Calculated properties

r²SCAN predicts that Mn3FeS4 (P-43m) has a formation energy of -0.89 eV/atom.
r²SCAN predicts that CaTi4(AsO4)6 (R-3) has a m<sub>e</sub>* in the ab plane of 7.3 m₀ and an electron effective mass along c of 35 m₀.
r²SCAN + SOC gives CsNa(NH<sub>2</sub>)<sub>2</sub> (P3<sub>2</sub>21) a magnitude of the valence-band spin splitting of 0.00 meV and a spin splitting Δ<sub>CB</sub> of 0.00 meV.
r²SCAN gives Cu<sub>2</sub>PdSi (Cmcm) a small-sphere absorption in water over the 400–700 nm range of 19 μm²/μm³ and a small-sphere absorption in water over the 700–1350 nm range of 4.1 μm²/μm³.
r²SCAN+rVV10 shifted to the HSE06 gap gives BaYAgTeSe2 (Cmcm) a n<sub>a</sub>(589 nm) of 2.88, a RI at 589 nm (along b) of 2.81 and a n (E ∥ c, λ = 589 nm) of 2.89.
r²SCAN predicts that CrMnAlC (P-3m1) has a Cr 3d electron count per atom (filled states) of 5.2, a Cr 3d-band center vs. E<sub>F</sub> (occupied states) of -2.69 eV, a Mn 3d electron count per atom (filled states) of 5.7, a Mn 3d-band center vs. E<sub>F</sub> (occupied states) of -2.90 eV, an Al 3p electron count per atom (filled states) of 2.3 and an Al 3p-band center vs. E<sub>F</sub> (occupied states) of -3.97 eV.
r²SCAN+rVV10 predicts that C<sub>10</sub>H<sub>11</sub>CrNO<sub>2</sub> (P2<sub>1</sub>/m) has a C11 of 16.8 GPa, a C12 of 7.9 GPa, a C13 of 10.9 GPa, a C22 of 20.8 GPa, a C23 of 6.2 GPa and a C33 of 27.7 GPa.
r²SCAN+rVV10 gives NaTl<sub>3</sub>Te<sub>2</sub> (C2/m) a minimum Na–Te interatomic distance of 3.04 angstrom and a minimum Tl–Te interatomic distance of 3.19 angstrom.
r²SCAN+U+rVV10 predicts that MgMn<sub>2</sub>I<sub>6</sub> (C2/m) has a m<sub>e</sub>* of 1.50 m₀.
r²SCAN gives NdCdTl (P63/mmc) a reflectance at a wavelength of 450 nm of 50 %, a reflectance at a wavelength of 550 nm of 50 %, a reflectance at a wavelength of 633 nm of 51 % and a reflectance at a wavelength of 650 nm of 51 %.
r²SCAN shifted to the HSE06 gap gives Ca4Cu3Zn2P5 (P63/mmc) a long-wavelength limit of the optical refractive index n<sub>∞</sub> of 3.15, a high-frequency dielectric constant of 9.93, a refractive index n (λ = 589 nm) of 3.78, an optical anisotropy Δn in the long-wavelength limit of 0.188, a birefringence (λ = 589 nm) of 0.316 and a direct absorption onset at α = 1 μm⁻¹ of 2.28 eV.
r²SCAN+U predicts that Fr<sub>3</sub>PuF<sub>7</sub> (Cm) has a formation energy of -3.38 eV/atom.
r²SCAN predicts that LaCuZn (P-6m2) has an imaginary part of the interband dielectric function at 0.5 eV of 83, an imaginary part of the interband dielectric function at 0.75 eV of 56, an imaginary part of the interband dielectric function at 1 eV of 48, an imaginary part of the interband dielectric function at 1.25 eV of 36, an imaginary part of the interband dielectric function at 1.5 eV of 26 and an imaginary part of the interband dielectric function at 2 eV of 9.9.
r²SCAN+rVV10 predicts that C<sub>26</sub>H<sub>32</sub>Cd<sub>2</sub>N<sub>6</sub>O<sub>12</sub> (P-1) has a formation energy of -0.43 eV/atom.
r²SCAN+U predicts that Ca<sub>2</sub>CeNbO<sub>6</sub> (Pc) has an E<sub>hull</sub> of 1 meV per atom and a theoretical density of 5.02 g cm⁻³.
r²SCAN predicts that PdTiF<sub>6</sub> (R-3) has a minimum Ti–F interatomic distance of 1.87 angstrom and a minimum Pd–F interatomic distance of 2.16 angstrom.